According to r2SCAN+U, Sr3Co2O6 [Cmce] has an enthalpy of formation of -2.28 eV per atom.

At the r2SCAN+U level, Ni$_2$TiSiO$_6$ [P2$_1$/c, monoclinic] shows an enthalpy of formation of -2.40 eV per atom.

According to r2SCAN+rVV10, MgSb$_2$SiTe$_6$ [P$\bar{1}$, triclinic] has an enthalpy of formation of -0.27 eV per atom.

At the r2SCAN+rVV10 level, LaCuSiTe4 [Cmm2] shows an enthalpy of formation of -0.72 eV per atom.

According to DFT-r2SCAN, Ti$_2$FeAl [F$\bar{4}$3m, cubic] has an enthalpy of formation of -0.21 eV per atom.

At the HSEsol level, Na4Li7Cu3SnTe9 [C2221] shows an enthalpy of formation of -0.79 eV per atom.

At the DFT-r2SCAN level, ordered Ba$_{0.4}$Ca$_{0.6}$O [P3, trigonal] shows an enthalpy of formation of -2.96 eV per atom.

According to r2SCAN+rVV10, Ti2OSe2 [P63/m] has an enthalpy of formation of -1.95 eV per atom.

At the r2SCAN+rVV10 level, RuSnSi2As5 [P-1] shows an enthalpy of formation of -0.09 eV per atom.

According to DFT-r2SCAN, Be23Si5N22 [Pm] has an enthalpy of formation of -1.25 eV per atom.

At the DFT-r2SCAN level, SrZnAl$_2$S$_5$ [P2$_1$/c, monoclinic] shows an enthalpy of formation of -1.49 eV per atom.

According to r2SCAN+U+rVV10, ZrSnGeO$_6$ [Pca2$_1$, orthorhombic] has an enthalpy of formation of -2.55 eV per atom.

At the r2SCAN+rVV10 level, HfInBiSe [Cm, monoclinic] shows an enthalpy of formation of -0.66 eV per atom.

According to DFT-PBEsol, Co$_4$Pd$_6$Pt$_4$Be [I4/mmm, tetragonal] has an enthalpy of formation of -0.12 eV per atom.

At the DFT-r2SCAN level, MnRuAs [P-62m] shows an enthalpy of formation of -0.39 eV per atom.

According to DFT-r2SCAN, AlSi$_3$N$_5$ [Pm, monoclinic] (non-spin-polarized) has an enthalpy of formation of -1.29 eV per atom.

At the DFT-r2SCAN level, zinc-blende MnTe shows an enthalpy of formation of -0.59 eV per atom. In experiments on MnTe (P63/mmc), the formation enthalpy is -26.6 kcal/mol (298 K, calorimetry).

At the r2SCAN+rVV10 level, PtHfTeSe$_6$ [P1, triclinic] shows an enthalpy of formation of -0.64 eV per atom.

At the DFT-r2SCAN level, MgNb2N4 [P3] shows an enthalpy of formation of -1.05 eV per atom.

According to r2SCAN+rVV10, Ru$_3$AlSb$_4$ [P$\bar{4}$n2, tetragonal] has an enthalpy of formation of 0.00 eV per atom.

According to DFT-r2SCAN, EuYBiAuO6 [P-1] has an enthalpy of formation of -2.15 eV per atom.

According to r2SCAN+rVV10, W3Se6S4 [C2] has an enthalpy of formation of -0.54 eV per atom.

According to r2SCAN+rVV10, MgSi$_2$Se$_5$ [Pmma, orthorhombic] has an enthalpy of formation of -0.72 eV per atom.

According to r2SCAN+rVV10, NbSeF$_2$ [P4/mmm, tetragonal] has an enthalpy of formation of -2.17 eV per atom.

According to r2SCAN+U+rVV10, YCoTiI$_7$ [P$\bar{1}$, triclinic] has an enthalpy of formation of -1.00 eV per atom.

At the DFT-r2SCAN level, ReMn [P$\bar{6}$m2, hexagonal] (non-spin-polarized) shows an enthalpy of formation of 0.36 eV per atom.

According to DFT-r2SCAN, Ti$_2$MoCr [R$\bar{3}$m, rhombohedral] has an enthalpy of formation of -0.02 eV per atom.

At the DFT-r2SCAN level, cubic Na3PSe4 [I-43m] shows an enthalpy of formation of -0.91 eV per atom.

At the DFT-r2SCAN level, Ta4Si [P4/mcc] shows an enthalpy of formation of -0.05 eV per atom.

At the r2SCAN+U level, CuAuCrO$_5$ [R$\bar{3}$, rhombohedral] shows an enthalpy of formation of -1.01 eV per atom.

At the r2SCAN+rVV10 level, RuInAs$_2$ [P4/mbm, tetragonal] shows an enthalpy of formation of -0.17 eV per atom.

At the DFT-r2SCAN level, BaSc$_2$Sn$_3$ [P$\bar{3}$m1, trigonal] shows an enthalpy of formation of -0.59 eV per atom.